Simulation summary

SrMg11Pt (P-1), neutral Pt-on-Mg antisite (next to 8 Mg and 2 Pt), 26-atom cell / DFT-LDA / DOS within ~0.4 eV of EF: 0.501 states/eV per atom
orthorhombic SrAg2Al5 (No. 71) / vdW-DF-cx / DOS within ~0.4 eV of EF: 0.301 states/eV per atom
trigonal NaCu4Se2S2 (No. 156) / AM05 / DOS within ~0.4 eV of EF: 0.279 states/eV per atom
MoIr3 (P63/mmc), Fe substituting for Mo, 1 in 6 / DFT (PBEsol) / DOS within ~0.4 eV of EF: 0.599 states/eV per atom / spin polarization near the Fermi level: 3.00 % / net spin magnetization integrated over the cell: 4.162 μ_B / largest single-site spin moment (m_max): 3.005 μ_B
Fe3AlSi2 (P4/mmm), Co substituting for Fe (next to 4 Al, 6 Fe and 4 Si), 1 in 12 / PBEsol+SOC / DOS within ~0.4 eV of EF: 0.527 states/eV per atom
rhombohedral Hf2Zr2C3O (No. 166), S at the O position, 1 in every 4 substituted / HSEsol / DOS within ~0.4 eV of EF: 0.257 states/eV per atom
D022 vanadium trialuminide (No. 139), Cr at the vanadium position, 20% Cr substitution / DFT (PBEsol) / DOS within ~0.4 eV of EF: 0.344 states/eV per atom / spin polarization near the Fermi level: 19.22 % / net spin magnetization integrated over the cell: 0.676 μ_B / largest single-site spin moment (m_max): 0.898 μ_B
monoclinic LaMoCuAl5 (No. 5) / hybrid DFT (HSE06) / DOS within ~0.4 eV of EF: 0.402 states/eV per atom
monoclinic Ti3C2O (No. 12), vanadium at the Ti position (site 1 of 2), 1 in every 18 substituted / hybrid DFT (HSE06) / DOS within ~0.4 eV of EF: 0.253 states/eV per atom
tetragonal Mn3Fe3Pt2Ni2 (No. 99), Al at the Fe position (next to 8 Fe and 4 Mn), 8.33% Al substitution / DFT (r2SCAN) / DOS within ~0.4 eV of EF: 0.569 states/eV per atom / spin polarization near the Fermi level: -28.74 % / net spin magnetization integrated over the cell: 83.44 μ_B / largest single-site spin moment (m_max): 3.830 μ_B
monoclinic HfTa2TiO8 (No. 8) / optB88-vdW / DOS within ~0.4 eV of EF: 0.270 states/eV per atom
rhombohedral Hf2WTiC4 (No. 160), neutral C monovacancy (next to 3 Hf and 3 Ti), 32-atom host supercell / DFT (PBEsol) / DOS within ~0.4 eV of EF: 0.284 states/eV per atom
hcp Ag (P63/mmc) / mBEEF / DOS within ~0.4 eV of EF: 0.270 states/eV per atom
Cr3GaHfSe8 (R3m), neutral Cr vacancy, 26-atom cell / DFT (PBEsol) / DOS within ~0.4 eV of EF: 0.380 states/eV per atom / spin polarization near the Fermi level: 58.47 % / net spin magnetization integrated over the cell: 12.02 μ_B / largest single-site spin moment (m_max): 2.731 μ_B
hexagonal gallium telluride (No. 194) / rVV10 / DOS within ~0.4 eV of EF: 0.050 states/eV per atom
Ca2RhPd3Ge4 (P-4m2), Li substituting for Pd (5-fold site), 16.7% Li / DFT-LDA / DOS within ~0.4 eV of EF: 0.428 states/eV per atom
cubic Co8Al7W (No. 227), dopants on mutually distant sites / DFT-LDA / DOS within ~0.4 eV of EF: 0.674 states/eV per atom / spin polarization near the Fermi level: 11.90 % / net spin magnetization integrated over the cell: 4.429 μ_B / largest single-site spin moment (m_max): 0.337 μ_B
triclinic Mg4TeSeS10 (No. 2) / revTPSS / DOS within ~0.4 eV of EF: 0.250 states/eV per atom
hexagonal LaY2In6 (No. 191), neutral interstitial Y, 27-atom host supercell / mBEEF / DOS within ~0.4 eV of EF: 0.518 states/eV per atom
cubic Mo7Ni (No. 229), neutral Mo monovacancy (next to 8 Mo), 32-atom host supercell / hybrid DFT (HSE06) (remark: doubtful: the average over energy may be far from the value at the Fermi level itself, and can even change the other way) / DOS within ~0.4 eV of EF: 0.610 states/eV per atom
SrPt2GaAl (I-4m2), Pd substituting for Pt, 1 in 10 / hybrid DFT (HSE06) / DOS within ~0.4 eV of EF: 0.382 states/eV per atom
TiCrCo2 (P4/mmm), neutral Co vacancy, 32-atom cell / SOGGA11 / DOS within ~0.4 eV of EF: 0.927 states/eV per atom / spin polarization near the Fermi level: 49.92 % / net spin magnetization integrated over the cell: 29.09 μ_B / largest single-site spin moment (m_max): 2.183 μ_B
tetragonal Sr2Ni4AlGe3 (No. 115), neutral Al antisite on the Ni site (site 2 of 3), 30-atom host supercell / DFT-LDA / DOS within ~0.4 eV of EF: 0.631 states/eV per atom
monoclinic Ta2Nb5 (No. 12) / HSE12s / DOS within ~0.4 eV of EF: 1.145 states/eV per atom